Simulation summary

Calculations on RhPdZnGa in F-43m with PET-MAD-S 1.6 (machine-learned potential) (remark: without LO-TO splitting) yield a maximum zone-center phonon frequency (no LO-TO splitting) of 203 cm^-1. With DFT-r2SCAN, we obtain for the Sr_{Na} defect in NaAg2AlF6 in R-3 (on 1 of 4 sublattice sites) a calculated width of the largest electronic gap close to E_F of 2.632 eV and a calculated energy of the lowest unoccupied state relative to the highest occupied state of 0.000 eV. With DFT-HSE06, we obtain for RaFAt(101) surface in P4/nmm (thickness t = 8.3 Å) a surface energy of 0.3 J/m^2. Calculations on the neutral Sn_{Ge} defect in ordered Sn0.5Ge2Si0.5N4 in F-43m (28-atom supercell, referenced to the pure elements) with vdW-DF-C09 (remark: doubtful: it includes the strain energy of another functional's geometry) yield a formation enthalpy of 1.5 eV. Calculations on the (100) surface of CdHgZn3Se5 in Imm2 (4.1 Å film) with DFT-r2SCAN yield an electron affinity of 3.6 eV. With DFT-PBEsol, we obtain for the neutral v_{La} defect in LaAgZn2 in Fm-3m (periodic cell with 32 atoms) a density of states N(E) averaged over approximately E_F ± 0.4 eV of 0.560 states/eV per atom. Calculations on the C_{N} defect (site 1 of 4) in ordered Hf0.625Zr0.375N in P2/m (12.5% C substitution) with DFT-r2SCAN yield a density of states N(E) averaged over approximately E_F ± 0.4 eV of 0.265 states/eV per atom. Calculations on SrHgPb in P6_3mc with r²SCAN-L yield a calculated band gap E_g of 0.0 eV. With MS-PBEl, we obtain for Fe substituting for Mn in ZrTi3Mn2 in P4/mmm (1 in 8) a density of states N(E) averaged over approximately E_F ± 0.4 eV of 0.926 states/eV per atom. Calculations on the Cu_{Ni} defect in Ru3IrNiAl5 in P4mm (on 1 of 4 sublattice sites) with DFT-r2SCAN yield a substitution energy E_sub of 0.5 eV. Experiment gives bulk GeO2 (rutile, P42/mnm) a band gap of 4.68 eV. With MS-B86bl, we obtain for monoclinic germanium oxide(001) surface in P2_1/c (thickness t = 4.4 Å) a calculated band gap E_g of 2.1 eV. With optB88-vdW, we obtain for the (110) surface of Ba5AgZn4 in P4/mmm (11.3 Å film) a density of states N(E) averaged over approximately E_F ± 0.2 eV of 0.847 states/eV per atom.